Calculated properties

HISS predicts that C on O's site next to interstitial Li in α-quartz SiO2 (P3221) (net spin 2 μB at charge +1 and 1 μB at charge 0, in a metastable form at charge +1) (remark: the pair isn't bound at some charges; such values missed their lab check) has a relaxation energy (charge +1, from the geometry of charge 0) of 1.49 eV, a Huang Rhys factor (charge +1, from the geometry of charge 0) of 27, an effective phonon energy (charge +1, along the +1/0 configuration coordinate) of 48 meV, a relaxation energy (charge 0, from the geometry of charge +1) of 1.58 eV, a Huang Rhys factor (charge 0, from the geometry of charge +1) of 25 and an effective phonon energy (charge 0, along the +1/0 configuration coordinate) of 55 meV.
r2SCAN+rVV10 on rescaled rev-vdW-DF2 geometries gives an interstitial chlorine impurity just beneath the (110) face of tungsten (1.8 Cl atoms/nm², lowest-energy site 2.15–4.3 Å below the surface) (remark: the same calculation in rev-vdW-DF2 missed its lab check on pure metals; metastable, as a structure with a displaced host atom lies over 1 eV lower) an absorption energy (Cl taken from gaseous HCl minus ½ H2, negative if exothermic) of 8.80 eV.
HSE06 hybrid DFT predicts that the Al–Al complex (Al_{Ge}–Al_{Ge}) in rutile germanium dioxide (P42/mnm) (ground-state structure at each charge state q) (remark: not checked against measurements) has a relaxation volume (charge 0) of 0.9 Å³.
ωB97M-V/SMD//B3LYP-D4 with no outer waters predicts that the aqueous species Ge(C2H4NO2)2(OH)3⁻ (octahedral, singlet, ligand bound by 2 amine N and 1 carboxyl O; ligand, in any protonation state: glycinate) has a Wiberg bond order from Ge to the ligand's carboxyl O of 0.43, a lowest Wiberg bond order from Ge to the ligand's amine N of 0.43, a highest Wiberg bond order from Ge to the ligand's amine N of 0.45, a lowest Wiberg bond order from Ge to hydroxide of 0.62 and a highest Wiberg bond order from Ge to hydroxide of 0.65.
HSE06 on r2SCAN geometries predicts that an In atom (neighbours O at 2.03, 2.11 and 2.18 Å; H at 1.77 Å; nearest metal In at 3.06 Å; 1.77 Å from the defect) at an O vacancy with one H 2.5 Å away (charge 0; as H on metal; the missing O was bonded to 3 In; the metals nearest to the vacant site are In at 2.1 Å, In at 2.1 Å, In at 2.2 Å, Zn at 2.9 Å and Ga at 3.5 Å) in amorphous phase of InGaZnO4 (3 K/ps quench) (remark: a learned potential made the glass; it may ionize in a larger cell; this form is never the stable one in HSE06) has a net s spin on the atom (in its PAW sphere) of 0.017 electrons, a net p spin on the atom (in its PAW sphere) of 0.028 electrons and a net d spin on the atom (in its PAW sphere) of 0.011 electrons.
r2SCAN+rVV10 predicts that the etch step SF4(g) → F (on 2 Ga) + SF3 (on 1 O) (SF4 breaking its S-F bond) on bare β-Ga2O3(010) (1.37 nm² cell) (remark: the surface is metastable, as it has a lower form) has a zero-point correction to the reaction energy (from the separated reactants to the product) of 0.03 eV.
HSE06 on r2SCAN geometries gives an O atom (bonded to 2 Ga and 1 Zn; 2.74 Å from the defect) at an O vacancy (charge +2; the missing O was bonded to 2 Ga and 1 Zn; nearest metals Ga at 2.7 Å, Ga at 3.2 Å, Ga at 3.3 Å, Zn at 3.4 Å and Ga at 3.5 Å) in amorphous oxide of Ga and Zn in the atomic ratio 1:1 (remark: such values missed their lab check; a learned potential made the glass; includes a lasting rearrangement of the glass) a quadrupole coupling C_Q of ¹⁷O of 4.95 MHz.
RPBE on rescaled r2SCAN geometries predicts that a free-standing wire, 0.63 nm across and running along [111], of cubic triniobium aluminide (Pm-3n) (16 atoms per unit cell, composition Al4Nb12) (remark: partly reconstructed from the ideal cut; functionals differ widely on its moments; its moments gain little, and may vanish with more k-points) has a density of states at the Fermi level (broadened, with the Fermi level inside its gap) of 0.283 states/(eV atom).
HSE06 hybrid DFT predicts that V_O–2F complex near the interface of m-HfO2(001) on a-SiO2 (5.9 Å from interface 1 in m-HfO2) (remark: one site in one model; its depth differs with its charge; this method missed its lab check) has an isotropic Hf-177 hyperfine coupling of the atom with the most spin (charge state -1) of -12.8 MHz.
r2SCAN+rVV10 gives the etch step (*C)3Si(OH) + H2O(g) → (*C)2Si(OH)2 + *CH (H2O breaking the Si-C back bond) on 4H-SiC(0001), with one H on each top Si atom (0.98 nm² cell) (remark: on the hexagonally stacked one of this polytype's two terraces) a highest occupied level of the slab (before the step, relative to vacuum) of -6.02 eV, a lowest unoccupied level of the slab (before the step, relative to vacuum) of -3.20 eV and a change in the cell's outward dipole (at the transition state, from the surface before the step) of 0.26 e Å.
HSE06 hybrid DFT predicts that the Pt–S complex (Pt_{Si}–S_{Si}) in silicon (charge +1, spin 1/2, about C1 symmetry, nucleus: Pt with 3 Si at 2.33 to 2.35 Å and 1 S at 2.45 Å, part of the defect and with the most spin) (remark: transition-metal guests' couplings missed their lab check; the orbital term is left out, and may be large) has an axial ¹⁹⁵Pt hyperfine coupling b (A∥ = a + 2b) of 295 MHz.
PBEsol on r2SCAN geometries gives Pt on N's site in Ta4N5 (I4/m) (the lowest of the inequivalent sites, rich limits set by the pure elements or spontaneous vacancies, ignoring other compounds) (remark: not checked against measurements) a solution energy (Ta-rich, Pt from bulk Pt) of 1.63 eV and a solution energy (N-rich, Pt from bulk Pt) of 3.90 eV.
r2SCAN on HSE06 geometries gives Ag substituting for Si in zinc blende Si0.5Ge0.5 (F-43m) (ordered alloy, q = -1, S = 1, ~C_3v) (remark: the ground state is unsure) a net spin on all the Ag atoms of 0.28 electrons, a net spin on all the Ge atoms of 1.19 electrons and a net spin on all the Si atoms of 0.53 electrons.
r2SCAN+rVV10 gives the reaction N-H* + Mn(EtCp)2 → N-Mn(EtCp)* + EtCpH (first ligand exchange) on β-Si3N4(0001) with 6.0 surface NH2 and 6.0 surface NH species per square nanometre (in-plane supercell area 1.50 nm²) a zero-point correction to the activation barrier (from the adsorbed state) of -0.18 eV.
optB88-vdW//rev-vdW-DF2 predicts that the reaction Ni(EtCp)2* + H* → Ni(EtCp)* + EtCpH* on Ni/Si-terminated NiSi(010) (axes b < a < c) (EtCpH: 1-ethylcyclopentadiene) (remark: the same calculation in rev-vdW-DF2 missed its lab check; the path may rise further; only an estimate, as no saddle converged) has an activation barrier from the separately adsorbed reactants of 1.33 eV.
ωB97X-D3(BJ) predicts that the gas-phase reaction Hf(MeCp)2(CH3)2 + Si(O)(OSiH3)2 → Hf(OSi(OSiH3)2(cyclo[C(CH3)CHCHCHCH]))(MeCp)(CH3)2 (second reactant: a molecular model of a silanone, which is an Si=O; surface modeled: silica) has a reaction entropy at 298 K and 1 bar of -173.2 J/(mol K) and a zero-point contribution to the reaction enthalpy of -0.7 kJ/mol.